First-principles data

| Compound | Symmetry | Functional | Formation energy [eV per atom] |
|---|---|---|---|
| CuRh3La2 | R-3m | r2SCAN meta-GGA | -0.6 |
| BiNiHf | Pmma | r2SCAN meta-GGA | -0.4 |
| Ca9Pb3O2 | P-3m1 | r2SCAN meta-GGA | -1.4 |
| BaSiN2 | Cmce | r2SCAN+rVV10 | -1.4 |